Calculated properties

| compound | case | theory | remark | ¹⁷O quadrupole coupling C_Q (eQV_zz/h) [MHz] |
|---|---|---|---|---|
| a-InGaZnO₄ cooled at a rate of 3 × 10¹² K/s | O atom (bonded to 2 In and 2 Ga; 2.79 Å from the defect) at interstitial H (charge -1; as H on metal; nearest metals In at 1.8 Å, Ga at 1.9 Å, Ga at 2.5 Å, Ga at 2.8 Å and In at 3.8 Å) | LAK on r2SCAN geometries | such values missed their lab check; a learned potential made the glass; usually not the lowest form at this charge; includes a lasting rearrangement of the glass | -3.68 |